Calculated properties

TiVC (I41md) was studied in r²SCAN+SOC, where its heat of formation equals -0.6 eV atom⁻¹. Within OFR2, BaMgZn2Ga2 (P-3m1) is found to have a heat of formation of -0.3 eV atom⁻¹. SbTe3Se2 (Pm) was studied in r2SCAN, where its heat of formation equals 0.0 eV atom⁻¹. InLuZn (P-62m) was studied in rMS-RPBEl, where its heat of formation equals -0.4 eV atom⁻¹. Within LDA, Cu2NiCo (P4/mmm) is found to have a heat of formation of 0.2 eV atom⁻¹. Within optB86b-vdW, TiAu4Zn3 (P4/mmm) is found to have a heat of formation of -0.3 eV atom⁻¹. BaPtZn2Ge (I4mm) was studied in BLYP, where its heat of formation equals -0.6 eV atom⁻¹. Ni4AuGa3 (P4/mmm) was studied in SevenNet-l3i5 (machine-learned potential), where its heat of formation equals -0.3 eV atom⁻¹. Sc6In3PN2 (C2/m) was studied in r²SCAN+SOC, where its heat of formation equals -1.2 eV atom⁻¹. Within r2SCAN, CaSrSi (F-43m) is found to have a heat of formation of -0.5 eV atom⁻¹. Within HSE06, Ag2GaBSeS3 (P1) is found to have a heat of formation of -0.5 eV atom⁻¹. Within r2SCAN, BaMoPO6 (P312) (remark: not the ground state) is found to have a heat of formation of -2.4 eV atom⁻¹. Ag2In2Zr2Te5Se (Pm) was studied in r2SCAN, where its heat of formation equals -0.7 eV atom⁻¹. Within MS-PBEl, L12 TiPt3 is found to have a heat of formation of -1.0 eV atom⁻¹. Within RPA@r²SCAN, NaSrGaF6 (P312) is found to have a heat of formation of -3.3 eV atom⁻¹. AgIn2S3I (Cm) was studied in WC (remark: doubtful: it includes the strain energy of another functional's geometry), where its heat of formation equals -0.5 eV atom⁻¹.